DFT results

Formula; System; Method; Remark; Core-electron binding energy shift ΔCEBE of Zn 2p from the Zn mean in the defect-free film [eV]
amorphous InGaZnO4; "Zn atom (with a share of the trapped electrons; neighbours O at 1.99, 2.00 and 2.02 Å; nearest metal Ga at 2.44 Å; 1.86 Å from the defect) at an O vacancy holding one H (charge -1; as H on metal; the missing O was bonded to 3 In and 1 Ga; nearest metals Ga at 1.5 Å, Zn at 1.9 Å, Ga at 2.2 Å, Zn at 3.2 Å and Ga at 3.3 Å)"; LAK ΔSCF on r2SCAN geometries; "not checked against measurements; a learned potential made the glass; metals trap two of the electrons, and in HSE06 such forms are almost never as stable as charge +1; without the cell's charged background, about 0.2 eV higher per unit of positive charge"; -0.51